Simulation summary

cluster of 3 Pd atoms on the bare GaAs(110) surface, lowest-lying isomer found, unreacted with the support by rev-vdW-DF2 (remark: the same calculation in r2SCAN+rVV10 missed its lab check; an atom lies within the surface; a much lower form may have been missed; rests on an intact structure that is metastable against reacting with the surface; the heaped form may be barely stable, or a saddle; the flat form isn't level) => cluster binding energy per atom vs. separated adatoms on the surface (positive = bound) -0.03 eV, energy required to detach a single atom from the cluster onto the bare surface as an isolated adatom 0.12 eV, per-atom energy with the bulk metal as zero 0.48 eV, binding energy per atom relative to free atoms (positive = bound) 3.55 eV
a 6-atom In cluster on Si(111), with one CH3 on each top Si atom, lowest form found, unreacted with the surface by r2SCAN+rVV10 (remark: this method missed its lab check) => cluster binding energy per atom vs. separated adatoms on the surface (positive = bound) 1.42 eV, energy required to detach a single atom from the cluster onto the bare surface as an isolated adatom 2.25 eV, binding energy per atom relative to free atoms (positive = bound) 1.70 eV, splitting energy into 4-atom + 2-atom adsorbed clusters 2.60 eV, splitting energy into 3-atom + 3-atom adsorbed clusters 3.10 eV
a 2-atom Mg cluster on bare NiSi(010), in the setting Pnma, whose b is the shortest axis, lowest form found, unreacted with the surface by RPBE (remark: the same calculation in r2SCAN+rVV10 missed its lab check; the thin slab distorts; the surface is metastable, as it has a lower form) => cluster binding energy per atom vs. separated adatoms on the surface (positive = bound) -0.02 eV, energy required to detach a single atom from the cluster onto the bare surface as an isolated adatom -0.05 eV, per-atom energy with the bulk metal as zero -0.64 eV, binding energy per atom relative to free atoms (positive = bound) 1.98 eV
a 3-atom Ta cluster on bare TaC(100), lowest form found, unreacted with the surface by PBEsol (remark: the same calculation in r2SCAN+rVV10 missed its lab check; the intact adatom is only metastable; rests on an intact structure that is metastable against reacting with the surface) => cluster binding energy per atom vs. separated adatoms on the surface (positive = bound) 1.32 eV, energy required to detach a single atom from the cluster onto the bare surface as an isolated adatom 1.78 eV